Simulation summary

ordered Cd0.25Hg0.25Zn0.5Se [P3m1]
functional: PBE
remark: doubtful: it includes the strain energy of another functional's geometry
formation energy per atom: -0.51 eV per atom